Simulation summary

* Cs2Li2SiO4 (P-1, No. 2), biaxially strained by -2.4% in the (100) plane: HSE06@PBE calculated band gap 5.67 eV
* ZrSi2N4 (R3m, No. 160), biaxially strained by +2.4% in the (0001) plane: HSE06@PBE calculated band gap 3.52 eV
* Cu2ZnSnS4 (I-4), -1.5% uniaxial strain along [001]: PBE calculated band gap 0.00 eV
* willemite-II silicon nitride (I-43d, No. 220): HSE03 calculated band gap 5.26 eV; vs experiment: Si3N4 (amorphous): band gap 5.0 eV (approximate value)
* SrGeS3 (R3m, No. 160): GLLB-SC calculated band gap 0.55 eV
* InAl5As6 (P3m1), +3.6% shear strain between [1-100] and [11-20]: AM05 calculated band gap 0.88 eV
* Pb8SSe4Te3 (P3m1, No. 156): PBE calculated band gap 0.99 eV
* h-magnesium oxide (P6_3/mmc, No. 194), biaxially strained by -1.6% in the (11-20) plane: GW (G0W0@PBE) calculated band gap 5.60 eV; vs experiment: unstrained MgO (magnesia, Fm-3m): band gap 7.8 eV